DFT results

At the EAM (force field) level, the (110) surface of PtPd4 (I4/m) (8.7 Å slab) shows a surface energy of 1.88 J/m2.
At the HSE06 level, the (010) surface of Cd2HgTe3 (Cc) (13.8 Å slab) shows a surface energy of 0.18 J/m2.
According to MACE-MPA-0 (machine-learned potential), the (001) surface of Ni2AuCu8 (C2/m) (16.5 Å slab) has a surface energy of 1.90 J/m2.
At the PBEsol level, the (001) surface of Mo2RuTe4 (P-1) (14.1 Å slab) shows a surface energy of 0.30 J/m2.
According to HSE12s, the (001) surface of TiVSn (I4/mmm) (14.3 Å slab) (remark: doubtful: it includes the strain energy of another functional's geometry) has a surface energy of 0.98 J/m2.
At the HSE12s level, the (11-20) surface of Ti4AlSnC2 (P-6m2) (6.2 Å film) (remark: doubtful: it includes the strain energy of another functional's geometry) shows a surface energy of 2.46 J/m2.
At the PBEsol level, the (100) surface of Al4PAs2Sb (I-42m) (14.4 Å slab) shows a surface energy of 1.09 J/m2.
According to r2SCAN+SOC, the (110) surface of TiNb (I4/mmm) (8.2 Å slab) has a surface energy of 2.02 J/m2.
At the PET-OMat-S (machine-learned potential) level, the (100) surface of Ti4NbN4 (I4/m) (13.3 Å film) shows a surface energy of 2.20 J/m2.
According to r2SCAN+rVV10, the (001) surface of ZrTa2C3 (I4/mmm) (13.5 Å slab) (remark: doubtful: it includes the strain energy of another functional's geometry) has a surface energy of 2.05 J/m2.
At the r2SCAN level, the (010) surface of La4N2SSe2 (C2/m) (4.0 Å slab) shows a surface energy of 0.70 J/m2.
At the HSE06 level, the (010) surface of Zr3MoC2N2 (Cm) (8.0 Å slab) (remark: doubtful: it includes the strain energy of another functional's geometry) shows a surface energy of 2.73 J/m2.
At the HISS level, the (100) surface of Ti6Ni2N (C2/m) (15.1 Å slab) (remark: doubtful: it includes the strain energy of another functional's geometry) shows a surface energy of 2.58 J/m2.
At the PBEsol level, the (11-20) surface of Ti2SnN (P63/mmc) (6.3 Å slab) shows a surface energy of 1.77 J/m2.
According to PBEsol, the (110) surface of Heusler TiCo2Al (8.1 Å slab) has a surface energy of 2.39 J/m2.
According to r2SCAN, the (10-10) surface of La2Cu6P3 (P-62m) (18.5 Å slab) has a surface energy of 0.93 J/m2.